Cs5AuO2Te (P4/mmm, tetragonal); B1WC; strong-absorption onset (α = 10 μm⁻¹): 3.599 eV; reflectance at 589 nm: 10.26 %; index of refraction at 589 nm: 1.942; k (589 nm): 0.000; index of refraction at 193 nm: 1.734; k (193 nm): 1.177
Sb2S3 (antimony sulfide) (Fddd, orthorhombic); r²SCAN; strong-absorption onset (α = 10 μm⁻¹): 1.183 eV; reflectance at 589 nm: 39.98 %; index of refraction at 589 nm: 4.043; k (589 nm): 1.231; index of refraction at 193 nm: 1.011; k (193 nm): 1.717 [measured: Sb2S3 (amorphous): refractive index 2.943 (at 800 nm, ellipsometry)]